Computed values

When ScNi2Zn (110) in Fm-3m, cubic (non-spin-polarized) is calculated with r2SCAN meta-GGA, the surface energy is 1.51 J/m².
When cuprite-type argentous oxide (111) is calculated with DFT (PBE), the surface energy is 0.40 J/m².